First-principles data

Y2GaSi [Amm2] was studied in r2SCAN meta-GGA, where its maximum magnetic moment on an individual atom equals 0.11 Bohr magnetons, its magnetic polarization J equals 0.00 T, its modulus of the electron spin polarization P(EF) equals 0.00 % and its energy of the lowest non-ferromagnetic order relative to the ferromagnetic state equals -13 meV per magnetic atom.
LiSn4 [P-6m2] was studied in r2SCAN meta-GGA, where its cell volume per atom equals 25 Å³/atom.
PbB2O3F2 [P31m] (element: B, hole: whole) was studied in r2SCAN, with a whole hole, where its first inflection point of the B K-edge with a full core hole equals 195.4 eV, its energy of the first absorption maximum at the boron K edge in the full-core-hole (FCH) approximation equals 197.5 eV, its X-ray absorption cross section at the first maximum of the boron K edge in the full-core-hole approximation equals 9.839 Mb and its energy of the strongest B K-edge peak (full core hole) equals 198.6 eV.
Within r2SCAN+U, MgMnO3 [Cmcm] is found to have a computed Eg^dir of 1.90 eV.